compound; space group; case; theory; remark; surface energy γ [J m⁻²]
La2Sc4Ge3O2; I4/mmm; (101) surface, 8.4 Å film; HSE06; doubtful: it includes the strain energy of another functional's geometry; 1.19